Crystal  Space group  Theory  Result
monoclinic KPb4O8  #8  r2SCAN  shortest Pb–O distance 2.15 Å; shortest K–O distance 2.96 Å
Mg3Rh3CuGa2  P-62m  r2SCAN  shortest Mg–Cu distance 2.49 Å; shortest Mg–Ga distance 2.61 Å; shortest Rh–Ga distance 2.67 Å
monoclinic Cs2RbCo(CN)6  #14  r2SCAN  shortest C–N distance 1.16 Å; shortest Co–C distance 1.87 Å; shortest Rb–N distance 2.96 Å; shortest Cs–N distance 3.22 Å
rhombohedral MnTa4S10  #160  r²SCAN+rVV10  shortest Mn–S distance 2.35 Å; shortest Ta–S distance 2.47 Å
rhombohedral InZrSeS  #160  r2SCAN  shortest Zr–S distance 2.59 Å; shortest Zr–Se distance 2.69 Å; shortest In–S distance 3.31 Å
tetragonal Ni2CuZn  #123  r2SCAN  shortest Ni–Cu distance 2.49 Å; shortest Ni–Zn distance 2.49 Å
Rh4In3Sn  I4/mmm  r2SCAN  shortest Rh–In distance 2.76 Å; shortest Rh–Sn distance 2.76 Å
C15H13Cl2CoN5S  P-1  r²SCAN+rVV10  shortest Co–Cl distance 2.22 Å
CsInCl4  I41/a  r²SCAN+rVV10  shortest In–Cl distance 2.38 Å; shortest Cs–Cl distance 3.47 Å
EuRuCdH6  F-43m  r2SCAN  shortest Ru–H distance 1.70 Å; shortest Cd–H distance 2.52 Å; shortest Eu–H distance 2.52 Å
monoclinic Cu4ZnAl  #12  r2SCAN  NN Cu–Cu separation 2.53 Å; shortest Cu–Zn distance 2.53 Å; shortest Cu–Al distance 2.54 Å
rhombohedral K2Ca2(CO3)3  #146  r2SCAN  shortest C–O distance 1.28 Å; shortest Ca–O distance 2.38 Å; shortest K–O distance 2.69 Å
monoclinic C3H8NO5P  #14  r²SCAN+rVV10  shortest H–O distance 1.01 Å; shortest H–N distance 1.04 Å; shortest C–H distance 1.09 Å; shortest C–O distance 1.22 Å; shortest P–O distance 1.51 Å
monoclinic Rb2UO2I4  #12  r²SCAN+rVV10  shortest U–O distance 1.77 Å; shortest U–I distance 3.05 Å; shortest Rb–O distance 3.30 Å
cubic NbMnRu2  #225  r2SCAN  shortest Mn–Ru distance 2.68 Å; shortest Nb–Ru distance 2.68 Å
tetragonal Mg3B7O13S  #120  r2SCAN  shortest B–O distance 1.43 Å; shortest Mg–O distance 2.02 Å; shortest Mg–S distance 2.66 Å
trigonal NbVC  #156  r2SCAN  shortest V–C distance 2.04 Å; shortest Nb–C distance 2.19 Å
monoclinic MnCoP6  #12  r2SCAN  shortest Co–P distance 2.22 Å; NN P–P separation 2.22 Å; shortest Mn–P distance 2.30 Å
tetragonal La3Ga2Al  #123  r2SCAN  shortest La–Ga distance 3.27 Å; shortest La–Al distance 3.30 Å
triclinic Ca5Cu2Ir2O12  #1  r2SCAN  shortest Ir–O distance 1.89 Å; shortest Cu–O distance 1.93 Å; shortest Ca–O distance 2.28 Å
orthorhombic Ni3Zn  #65  r2SCAN  NN Ni–Ni separation 2.48 Å; shortest Ni–Zn distance 2.48 Å
tetragonal Sr3Ir2O7  #139  r2SCAN  shortest Ir–O distance 1.96 Å; shortest Sr–O distance 2.43 Å
hexagonal TiIrGe  #190  r2SCAN  shortest Ir–Ge distance 2.52 Å; shortest Ti–Ir distance 2.68 Å
Ba4GaBi4  P42/nmc  r²SCAN+rVV10  shortest Ga–Bi distance 2.80 Å; shortest Ba–Ga distance 3.41 Å
orthorhombic ordered CdI1.5Br0.5  #25  r²SCAN+rVV10  shortest Cd–Br distance 2.64 Å; shortest Cd–I distance 2.79 Å
tetragonal La2MgNi2  #127  r2SCAN  NN Ni–Ni separation 2.58 Å; shortest La–Ni distance 2.97 Å; shortest Mg–Ni distance 3.04 Å
FrCdCmSe3  Cmcm  r²SCAN+rVV10  shortest Cd–Se distance 2.60 Å; Cm–Se nearest-neighbor distance 2.95 Å; shortest Fr–Se distance 3.67 Å
cubic Ra2CoReO6  #225  r²SCAN+U  shortest Re–O distance 1.93 Å; shortest Co–O distance 2.18 Å; shortest Ra–O distance 2.91 Å
MnPd6Cu5  Cmmm  r2SCAN  shortest Pd–Cu distance 2.57 Å; shortest Mn–Pd distance 2.61 Å
orthorhombic NdDyCr2O8  #22  r²SCAN+U  shortest Cr–O distance 1.69 Å; shortest Dy–O distance 2.34 Å; shortest Nd–O distance 2.38 Å
hexagonal ordered Li2ZnGe0.5Si0.5  #187  r2SCAN  shortest Zn–Ge distance 2.44 Å; shortest Zn–Si distance 2.44 Å; NN Li–Li separation 2.72 Å; shortest Li–Si distance 2.74 Å
tetragonal LiRuAs  #129  r2SCAN  shortest Ru–As distance 2.44 Å; shortest Li–As distance 2.67 Å